First-principles data

We ran r2SCAN meta-GGA on NiAgBi2 (P-3m1) and found that its bulk modulus is 76 GPa.
When antiperovskite Rb3AuO (Pm-3m) is calculated with r2SCAN+rVV10, the bulk modulus is 20 GPa.